Calculated properties

| Compound | Space group | Case | Method | Remark | Result |
|---|---|---|---|---|---|
| LaYCN2O2 | P3m1 | - | WC | - | cell volume per atom 15.0 Å³/atom |
| Ti3S5Se | R3 | lattice fixed to that of Hf3S5Se | rVV10 | - | lowest zone-center optical phonon frequency (negative if imaginary) -80.15 cm-1 |
| LaY2TiO | P4/mmm | - | LDA | - | E_f -1.18 eV atom⁻¹ |
| intermetallic SrCo3Ga2 | P6/mmm | lattice fixed to that of SrIr3Ga2 | HSE06 | doubtful; without LO-TO splitting | top zone-centre optical mode 249 cm-1 |
| Ge2TiCl8 | C2/m | - | LDA | - | hole conductivity effective mass (directional harmonic mean) 0.479 mₑ |
| B2 CoAl | Pm-3m | - | MACE-MPA-0 (machine-learned potential) | - | cell volume per atom 11.6 Å³/atom |
| Sn2Si3Ge5 | R3m | - | LDA | - | E_f 0.08 eV atom⁻¹ |
| AgGaSeTe | I212121 | - | r²SCAN | - | lowest zone-center optical phonon frequency (negative if imaginary) 22.63 cm-1; average κL at 300 K 0.880 W m⁻¹ K⁻¹; κl,avg (300 K, no isotope scattering) 0.885 W m⁻¹ K⁻¹ |
| cesium rubidium zinc phosphide (CsRbZn2P2) | P-3m1 | - | HSE06 | - | calculated bandgap energy 1.27 eV |
| Ca2MgGa3 | R-3m | on the lattice of Ca2MgAl3 | vdW-DF3-opt1 | - | N(E) within ~0.2 eV of EF 0.491 states/eV per atom |
| Li2GaF5 | P4/mmm | - | PBEsol+D3(BJ) | - | electron effective mass 0.64 mₑ |
| Mg4ZnS3Se2 | R3m | biaxial ε∥ = +0.5%, (0001) plane | HSE06 | - | calculated bandgap energy 3.25 eV |